First-principles data

At the r2SCAN+rVV10 level, NpI₂Cl₃ in Imm2 shows a Bader volume averaged over Np sites of 18.6 Å3, a Bader volume averaged over I sites of 51.1 Å3 and a Bader volume averaged over Cl sites of 34.2 Å3.
At the r2SCAN meta-GGA level, MgW₄Ir₅ in P4/mmm shows a Bader volume averaged over Mg sites of 5.0 Å3, a Bader volume averaged over W sites of 13.0 Å3 and a Bader volume averaged over Ir sites of 18.4 Å3.
According to r2SCAN meta-GGA, La₂Ru₃Ge₅ in Ibam has a Bader volume averaged over La sites of 20.5 Å3, a Bader volume averaged over Ru sites of 19.3 Å3 and a Bader volume averaged over Ge sites of 17.6 Å3.
At the r2SCAN meta-GGA level, ZrRh4Zn2In in P4/mmm shows a Bader volume averaged over Zr sites of 12.0 Å3, a Bader volume averaged over Rh sites of 17.8 Å3, a Bader volume averaged over Zn sites of 11.7 Å3 and a Bader volume averaged over In sites of 14.2 Å3.
According to r2SCAN meta-GGA, Rh₇Ir₅ in Cmmm has a Bader volume averaged over Rh sites of 13.3 Å3 and a Bader volume averaged over Ir sites of 14.7 Å3.
At the r2SCAN meta-GGA level, Cs₂ZnPdF₆ in Fm3̄m shows a Bader volume averaged over Cs sites of 28.5 Å3, a Bader volume averaged over Zn sites of 8.7 Å3, a Bader volume averaged over Pd sites of 14.7 Å3 and a Bader volume averaged over F sites of 13.1 Å3.
At the r2SCAN meta-GGA level, Sr₂Zn₃InGe₄ in P4̄m2 shows a Bader volume averaged over Sr sites of 19.5 Å3, a Bader volume averaged over Zn sites of 17.2 Å3, a Bader volume averaged over In sites of 22.8 Å3 and a Bader volume averaged over Ge sites of 25.6 Å3.
According to r2SCAN meta-GGA, Pd₈SnSb₂ in C2/m has a Bader volume averaged over Pd sites of 16.7 Å3, a Bader volume averaged over Sn sites of 16.1 Å3 and a Bader volume averaged over Sb sites of 17.4 Å3.
At the r2SCAN+U level, Na2CeScCl8 in P2/m shows a Bader volume averaged over Na sites of 9.4 Å3, a Bader volume averaged over Ce sites of 20.6 Å3, a Bader volume averaged over Sc sites of 9.8 Å3 and a Bader volume averaged over Cl sites of 34.5 Å3.
At the r2SCAN+rVV10 level, SrLa3P4 in P2/c shows a Bader volume averaged over Sr sites of 19.3 Å3, a Bader volume averaged over La sites of 22.5 Å3 and a Bader volume averaged over P sites of 34.4 Å3.
According to r2SCAN meta-GGA, ZrTi2Ni4Sb4 in I-42m has a Bader volume averaged over Zr sites of 14.1 Å3, a Bader volume averaged over Ti sites of 10.9 Å3, a Bader volume averaged over Ni sites of 16.1 Å3 and a Bader volume averaged over Sb sites of 26.9 Å3.
According to r2SCAN+rVV10, RbPd₂Se₃ in R3̄m has a Bader volume averaged over Rb sites of 28.2 Å3, a Bader volume averaged over Pd sites of 18.7 Å3 and a Bader volume averaged over Se sites of 29.9 Å3.
At the r2SCAN meta-GGA level, NaZnP in P4/nmm shows a Bader volume averaged over Na sites of 9.7 Å3, a Bader volume averaged over Zn sites of 13.5 Å3 and a Bader volume averaged over P sites of 32.6 Å3.
According to r2SCAN meta-GGA, W₂MoCr in P4/mmm has a Bader volume averaged over W sites of 16.6 Å3, a Bader volume averaged over Mo sites of 14.7 Å3 and a Bader volume averaged over Cr sites of 11.1 Å3.
At the r2SCAN+rVV10 level, RbCdAsCl6 in P312 shows a Bader volume averaged over Rb sites of 28.8 Å3, a Bader volume averaged over Cd sites of 15.8 Å3, a Bader volume averaged over As sites of 14.1 Å3 and a Bader volume averaged over Cl sites of 32.6 Å3.
According to r2SCAN meta-GGA, Ho2CoGa8 in P4/mmm has a Bader volume averaged over Ho sites of 15.6 Å3, a Bader volume averaged over Co sites of 13.9 Å3 and a Bader volume averaged over Ga sites of 18.3 Å3.
According to r2SCAN+rVV10, TiNbS4 in C2/m has a Bader volume averaged over Ti sites of 8.8 Å3, a Bader volume averaged over Nb sites of 12.0 Å3 and a Bader volume averaged over S sites of 23.8 Å3.
At the r2SCAN meta-GGA level, Mg₆IrZn in I4/mmm shows a Bader volume averaged over Mg sites of 12.9 Å3, a Bader volume averaged over Ir sites of 46.7 Å3 and a Bader volume averaged over Zn sites of 25.9 Å3.
According to r2SCAN+rVV10, C₁₆H₂₂Ce₂O₁₄P₄ in P1̄ has a Bader volume averaged over Ce sites of 17.8 Å3, a Bader volume averaged over H sites of 5.1 Å3, a Bader volume averaged over C sites of 10.5 Å3, a Bader volume averaged over P sites of 3.5 Å3 and a Bader volume averaged over O sites of 17.3 Å3.
According to r2SCAN meta-GGA, Zn in P6₃/mmc has a Bader volume averaged over Zn sites of 14.7 Å3.
At the r2SCAN meta-GGA level, MgZrIrPt in I4̄m2 shows a Bader volume averaged over Mg sites of 5.2 Å3, a Bader volume averaged over Zr sites of 12.4 Å3, a Bader volume averaged over Ir sites of 24.8 Å3 and a Bader volume averaged over Pt sites of 24.2 Å3.
According to r2SCAN meta-GGA, Ba₂Pt₆GeSb in R3̄m has a Bader volume averaged over Ba sites of 26.5 Å3, a Bader volume averaged over Pt sites of 24.2 Å3, a Bader volume averaged over Ge sites of 14.4 Å3 and a Bader volume averaged over Sb sites of 18.8 Å3.
According to r2SCAN meta-GGA, AmSb₅O₁₂ in R3̄m has a Bader volume averaged over Am sites of 16.7 Å3, a Bader volume averaged over Sb sites of 14.1 Å3 and a Bader volume averaged over O sites of 13.6 Å3.
According to r2SCAN+rVV10, NaPb₂ICl₄ in C2/m has a Bader volume averaged over Na sites of 9.9 Å3, a Bader volume averaged over Pb sites of 23.5 Å3, a Bader volume averaged over I sites of 41.8 Å3 and a Bader volume averaged over Cl sites of 30.5 Å3.